[DFT-r2SCAN] Ni at the Σ5 (210)[001] symmetric tilt grain boundary in fcc Al, 1.12 solute atoms per nm² (remark: this method missed its lab check): ΔE_seg of the lowest-energy segregation site vs. the most stable bulk Al site (negative = favourable) = -0.99 eV